Computed values

Formula  Symmetry  System  Functional  Remark  Result
wurtzite gallium mononitride  P63mc  Mn_Ga-Sc_Ga, charge -1, spin 5/2, about Cs symmetry, nucleus: Sc with 4 N at 2.02 to 2.07 Å, part of the defect, 3.2 Å from the atom with the most spin  HSE06 hybrid DFT  -  net spin within the atom's Voronoi cell 0.021 electrons; spin-up minus spin-down s occupation in the atom's PAW sphere 0.001 electrons; atomic p spin population ρp (PAW sphere) 0.001 electrons; d contribution to the site's PAW-sphere spin magnetisation 0.020 electrons
RuTi  Pm-3m  Hf migration by the vacancy mechanism, on Ti's site, paired with a vacancy of Ti  PBEsol on r2SCAN geometries  not checked against measurements  binding energy of the solute–vacancy pair (positive values mean binding) 0.11 eV
near-interface O vacancy complexed with 2 H atoms at Al2O3/GaN(0001)  -  depth 4.8 Å in a-Al2O3 from interface 1 with the Ga face (0001) of GaN  r2SCAN meta-GGA  one site in one model; this method missed its lab check  length of the Al-H bond, charge +2 1.596 Å; harmonic Al-H stretch wavenumber, charge state +2 1852 cm^-1; Al-H stretch wavenumber with anharmonic correction, charge +2 1798 cm^-1; harmonic Al-D stretch wavenumber at charge state +2 1333 cm^-1; anharmonic ν(Al-D), q = +2 1305 cm^-1
bare (110) face of GaAs  -  C atom (bonded to 3 H and N; one of 10 alike) of intact adsorbed Ta(NMe2)5, adsorbed at an areal density of 0.74/nm²  PBEsol ΔSCF on r2SCAN+rVV10 geometries  not checked against measurements  C 1s BE shift, ref. C bonded to 3 H and N in gaseous Ta(NMe2)5 -0.32 eV
zinc-blende ZnS  F-43m  S_Zn defect, charge +1, Cs but nearly C2v symmetry, local vibrational mode: the 2nd highest of 3, an asymmetric S-S-S stretch  HSE06 at r2SCAN's lattice  may lie within the host's longitudinal optical band  harmonic vibrational frequency (64-site supercell, single k-point) 414 cm^-1
freestanding (100)-oriented HfO2 thin film 6 cation layers thick, cut from the ferroelectric orthorhombic Pca2_1 phase  -  polar c direction, nothing adsorbed, each 51 Å² 1×2 cell with 1 O vacancy and 1 Ba in place of Hf, Ba in the top cation plane  one-shot HSE06 on r2SCAN+rVV10 orbitals and geometries  not checked against measurements; the doped film is only metastable  ΔE_sol per Ba, B1 BaO → m-HfO2 -1.240 eV per Ba
InAl3P4  P-43m  Ta_Al defect, ordered alloy  DD-RSH-CAM  -  most positive thermodynamically stable charge state 2 e
cyclic CH(O)CHCHCH2CHCH adsorbed on the Rh(100) surface  -  -  RPBE//rev-vdW-DF2  the same calculation in rev-vdW-DF2 missed its lab check  energy of formation from H2O(g), CH4(g) and H2(g) 7.52 eV
reaction Al(CH3CH(CH2)CH3)2(N(CH3)2)* → Al(CH3CH(CH2)CH3)2* + N(CH3)2* on Al-terminated D023-ZrAl3(110)  -  -  optB88-vdW//rev-vdW-DF2  the same calculation in rev-vdW-DF2 missed its lab check  transition-state energy relative to the adsorbed reactant 0.58 eV; transition-state level on the energy profile, with the gas-phase reactant as zero -1.55 eV
nickel disilicide (NiSi2)  -  large 1-ML-high island on the (111)-oriented surface, fluorite-type, no reconstruction, T = 0 K Wulff shape from three step types: A (close-packed, square microfacet), B (close-packed, triangular microfacet), open along [11-2]  GGA-PBEsol  the same calculation in r2SCAN+rVV10 missed its lab check; not converged with the slab's thickness or the k-mesh  maximum-to-minimum width ratio of the island 1.15; ratio of total A-step length to island perimeter, LA/L_tot 0.0 %; fraction of the island perimeter occupied by B steps 98 %; open [11-2] step share of the island perimeter 2 %
monoclinic HfO2  P21/c  N on O's site next to S on O's site, charge 0, spin 1/2, on the O site with 4 Hf at a mean 2.20 Å and the O site with 3 Hf at a mean 2.08 Å, about C1 symmetry, nucleus: S with 5 Hf at 2.43 to 3.07 Å, 1 N at 2.49 Å and 3 O at 2.62 to 2.72 Å, part of the defect, 2.49 Å from the atom with the most spin  r2SCAN on HSE06 geometries  this charge is never the stable one; the isotropic part lacks core polarization  isotropic component of the sulfur-33 hyperfine interaction 78.3 MHz; b(³³S) [A∥ = a + 2b] 39.7 MHz
HfC  Fm-3m  Si migration by the interstitial mechanism  r2SCAN meta-GGA  -  net atomic charge of Si from Bader analysis, lowest-energy state 2.43 e; local magnetic moment on Si in the most stable configuration 0 Bohr magnetons; defect relaxation volume in the ground state 17.2 Å³; shortest Si-C distance in the lowest-energy state 1.89 Å; shortest Si-Hf distance in the lowest-energy state 2.37 Å
alpha-aluminum(III) oxide  -  Co_i defect, charge 0, spin 1/2, about C1 symmetry, nucleus: O with 4 Al at 1.89 to 2.00 Å and 1 Co at 2.24 Å, 2.24 Å from the atom with the most spin  r2SCAN on HSE06 geometries  this charge is never the stable one  e²qQ/h for ¹⁷O 1.97 MHz; net spin within the atom's Voronoi cell 0.025 electrons
aqueous Si(CH3)2(NH2)-NHSiH3 + H3PO4 + H3O⁺ reaction (Si–N cleavage, SiCN cluster model)  -  3 extra explicit H2O, [preassociated etchant] = 1 M, associative mechanism  ωB97M-V/SMD//B3LYP-D4  this method missed its lab check; the vibrations don't confirm a saddle  ΔE‡_el (separated reactants → TS1, Si-O bond formation) -95.4 kJ/mol
dissociation of adsorbed Al(CH3)2Cl into adsorbed Al(CH3)Cl and CH3 on mixed Al/Ir-terminated IrAl(110) precovered with 3.9 aluminum atoms per nm²  -  1.02 nm² surface supercell  r2SCAN+rVV10//rev-vdW-DF2  the same calculation in rev-vdW-DF2 missed its lab check on clean surfaces' barriers; the saddle is mainly another motion than the bond's breaking; the clean surface's value is doubtful; further bonds break past the saddle  difference in gas-referenced transition-state energy between the covered and clean surfaces (covered − clean) 0.52 eV
wurtzite aluminium nitride  P63mc  B_Al-Zr_Al, charge -1, spin 1, about Cs symmetry, nucleus: Al with 4 N at 1.83 to 1.92 Å, 3.45 Å from the atom with the most spin, mean of 2 alike  HSE06 hybrid DFT  sensitive to the k-mesh; the isotropic part lacks core polarization  principal ²⁷Al hyperfine coupling of smallest magnitude 9.75 MHz; intermediate-magnitude principal value of the ²⁷Al hyperfine tensor 10.3 MHz; ²⁷Al principal hyperfine constant Aii (largest in magnitude) 11.9 MHz